γ-LiBO₂, element: Li by r2SCAN => volume that the loosest Li atom takes up -0.1 Å³, change of the cell's net moment with one Li atom removed 1 μB
Li₃Sc(BO₃)₂ (space group P2₁/c) by r2SCAN => volume that the loosest Li atom takes up -3.5 Å³, change of the cell's net moment with one Li atom removed 0.92 μB